First-principles data

* gas-phase reaction W2O2F8 → 2 WOF4: ωB97M-V//PBE0-D3(BJ) (remark: not checked against measurements) ΔH_diss at 298 K 62.0 kJ/mol
* gas-phase reaction [AlHCl2]2 → 2 AlHCl2: CCSD(T)//PBE0-D3(BJ) (remark: not checked against measurements) dissociation enthalpy ΔH at 298 K 122.1 kJ/mol
* the gas-phase reaction [Nb(OEt)5]2 → 2 Nb(OEt)5: ωB97M(2)//PBE0-D3(BJ) (remark: not checked against measurements) dissociation enthalpy ΔH at 298 K 158.3 kJ/mol
* the gas-phase reaction Ti2F8 → 2 TiF4: ωB97M-V//PBE0-D3(BJ) (remark: not checked against measurements) ΔH_diss at 298 K 33.1 kJ/mol
* the gas-phase reaction [Sr(OiPr)2]2 → 2 Sr(OiPr)2: r2SCAN-D4//PBE0-D3(BJ) (remark: not checked against measurements) dissociation enthalpy ΔH at 298 K 253.0 kJ/mol
* gas-phase reaction [Mg(NMe2)2]2 → 2 Mg(NMe2)2: CCSD(T)//PBE0-D3(BJ) (remark: not checked against measurements) dissociation enthalpy ΔH at 298 K 258.9 kJ/mol
* the gas-phase reaction [TaI5]2 → 2 TaI5: ωB97M-V//PBE0-D3(BJ) (remark: not checked against measurements) dissociation enthalpy ΔH at 298 K 68.0 kJ/mol, free energy change ΔG for the reaction at 298 K, 1 bar 7 kJ/mol, free energy change ΔG for the reaction at 500 K, 1 bar -39 kJ/mol, free energy change ΔG for the reaction at 700 K, 1 bar -85 kJ/mol
* gas-phase reaction [AlCl2(OH)]2 → 2 AlCl2(OH): r2SCAN-D4//PBE0-D3(BJ) (remark: not checked against measurements) dissociation enthalpy ΔH at 298 K 265.7 kJ/mol
* the gas-phase reaction [Ba(OtBu)2]2 → 2 Ba(OtBu)2: PBE0-D3(BJ) (remark: not checked against measurements) dissociation enthalpy ΔH at 298 K 210.8 kJ/mol, molar reaction entropy Δ_rS_m at 298 K and 1 bar 245 J/(mol K)
* the gas-phase reaction [Cu(triaz)]2 → 2 Cu(triaz), triaz: 1,3-diisopropyltriazenido: ωB97M-V//PBE0-D3(BJ) (remark: not checked against measurements; the functionals disagree widely) dissociation enthalpy ΔH at 298 K 402.5 kJ/mol, free energy change ΔG for the reaction at 298 K, 1 bar 333 kJ/mol, free energy change ΔG for the reaction at 500 K, 1 bar 286 kJ/mol, free energy change ΔG for the reaction at 700 K, 1 bar 239 kJ/mol
* gas-phase reaction [Pb(NEtMe)2]2 → 2 Pb(NEtMe)2: ωB97M-V//PBE0-D3(BJ) (remark: not checked against measurements) dissociation enthalpy ΔH at 298 K 143.4 kJ/mol, free energy change ΔG for the reaction at 298 K, 1 bar 81 kJ/mol, free energy change ΔG for the reaction at 500 K, 1 bar 38 kJ/mol, free energy change ΔG for the reaction at 700 K, 1 bar -4 kJ/mol
* gas-phase reaction [Zn(SMe)2]2 → 2 Zn(SMe)2: PBE0-D3(BJ) (remark: not checked against measurements) dissociation enthalpy ΔH at 298 K 140.0 kJ/mol, molar reaction entropy Δ_rS_m at 298 K and 1 bar 188 J/(mol K)
* gas-phase reaction [VCl4]2 → 2 VCl4: PBE0-D3(BJ) (remark: not checked against measurements; a ground state's spin is unsure; the dimer is a loose pair) dissociation enthalpy ΔH at 298 K 12.7 kJ/mol, molar reaction entropy Δ_rS_m at 298 K and 1 bar 149 J/(mol K)
* gas-phase reaction [ZnH(OEt)]2 → 2 ZnH(OEt): PBE0-D3(BJ) (remark: not checked against measurements) dissociation enthalpy ΔH at 298 K 159.9 kJ/mol, molar reaction entropy Δ_rS_m at 298 K and 1 bar 184 J/(mol K)
* gas-phase reaction [Ga(SiH3)3]2 → 2 Ga(SiH3)3: CCSD(T)//PBE0-D3(BJ) (remark: not checked against measurements) dissociation enthalpy ΔH at 298 K 94.2 kJ/mol
* the gas-phase reaction [GaCl2(OiPr)]2 → 2 GaCl2(OiPr): CCSD(T)//PBE0-D3(BJ) (remark: not checked against measurements) dissociation enthalpy ΔH at 298 K 243.8 kJ/mol
* gas-phase reaction Al2Cl6 → 2 AlCl3: rev-vdW-DF2//PBE0-D3(BJ) (remark: not checked against measurements) ΔH_diss at 298 K 116.6 kJ/mol
* gas-phase reaction [Mg(NEtMe)2]2 → 2 Mg(NEtMe)2: ωB97M(2)//PBE0-D3(BJ) (remark: not checked against measurements) dissociation enthalpy ΔH at 298 K 253.2 kJ/mol
* gas-phase reaction [InMe2(NMe2)]2 → 2 InMe2(NMe2): r2SCAN-D4//PBE0-D3(BJ) (remark: not checked against measurements) dissociation enthalpy ΔH at 298 K 196.2 kJ/mol
* gas-phase reaction [BCl2(SH)]2 → 2 BCl2(SH): ωB97M-V//PBE0-D3(BJ) (remark: not checked against measurements) dissociation enthalpy ΔH at 298 K -1.0 kJ/mol, free energy change ΔG for the reaction at 298 K, 1 bar -61 kJ/mol, free energy change ΔG for the reaction at 500 K, 1 bar -103 kJ/mol, free energy change ΔG for the reaction at 700 K, 1 bar -144 kJ/mol
* gas-phase reaction [Sb(OiPr)3]2 → 2 Sb(OiPr)3: ωB97M-V//PBE0-D3(BJ) (remark: not checked against measurements) dissociation enthalpy ΔH at 298 K 65.0 kJ/mol, free energy change ΔG for the reaction at 298 K, 1 bar 0.0 kJ/mol, free energy change ΔG for the reaction at 500 K, 1 bar -47 kJ/mol, free energy change ΔG for the reaction at 700 K, 1 bar -93 kJ/mol
* gas-phase reaction [AlCl2(OMe)]2 → 2 AlCl2(OMe): r2SCAN-D4//PBE0-D3(BJ) (remark: not checked against measurements) dissociation enthalpy ΔH at 298 K 287.7 kJ/mol
* gas-phase reaction W2O2Cl8 → 2 WOCl4: CCSD(T)//PBE0-D3(BJ) (remark: not checked against measurements) ΔH_diss at 298 K 45.2 kJ/mol
* the gas-phase reaction Cu2(iPr-amd)2 → 2 Cu(iPr-amd), iPr-amd: N,N'-diisopropylacetamidinate: ωB97M(2)//PBE0-D3(BJ) (remark: not checked against measurements) ΔH_diss at 298 K 442.3 kJ/mol
* gas-phase reaction [Sc(SH)3]2 → 2 Sc(SH)3: ωB97M-V//PBE0-D3(BJ) (remark: not checked against measurements) dissociation enthalpy ΔH at 298 K 223.3 kJ/mol, free energy change ΔG for the reaction at 298 K, 1 bar 158 kJ/mol, free energy change ΔG for the reaction at 500 K, 1 bar 114 kJ/mol, free energy change ΔG for the reaction at 700 K, 1 bar 71 kJ/mol
* gas-phase reaction [BMe2(vinyl)]2 → 2 BMe2(vinyl): ωB97M(2)//PBE0-D3(BJ) (remark: not checked against measurements; the dimer is a loose pair) dissociation enthalpy ΔH at 298 K 12.4 kJ/mol
* gas-phase reaction [GaH2(OH)]2 → 2 GaH2(OH): ωB97M-V//PBE0-D3(BJ) (remark: not checked against measurements) dissociation enthalpy ΔH at 298 K 177.4 kJ/mol, free energy change ΔG for the reaction at 298 K, 1 bar 123 kJ/mol, free energy change ΔG for the reaction at 500 K, 1 bar 86 kJ/mol, free energy change ΔG for the reaction at 700 K, 1 bar 50 kJ/mol
* gas-phase reaction [V(nPr)4]2 → 2 V(nPr)4: ωB97M(2)//PBE0-D3(BJ) (remark: not checked against measurements; a ground state's spin is unsure; the dimer is a loose pair) dissociation enthalpy ΔH at 298 K 23.3 kJ/mol
* gas-phase reaction [InBr]2 → 2 InBr: ωB97M-V//PBE0-D3(BJ) dissociation enthalpy ΔH at 298 K 83.1 kJ/mol, free energy change ΔG for the reaction at 298 K, 1 bar 44 kJ/mol, free energy change ΔG for the reaction at 500 K, 1 bar 14 kJ/mol, free energy change ΔG for the reaction at 700 K, 1 bar -15 kJ/mol
* gas-phase reaction [InH2Me]2 → 2 InH2Me: r2SCAN-D4//PBE0-D3(BJ) (remark: not checked against measurements) dissociation enthalpy ΔH at 298 K 104.5 kJ/mol
* gas-phase reaction [CuF]2 → 2 CuF: CCSD(T)//PBE0-D3(BJ) (remark: not checked against measurements; a large T1 diagnostic) dissociation enthalpy ΔH at 298 K 196.2 kJ/mol
* the gas-phase reaction [YBr3]2 → 2 YBr3: r2SCAN-D4//PBE0-D3(BJ) (remark: not checked against measurements) dissociation enthalpy ΔH at 298 K 198.6 kJ/mol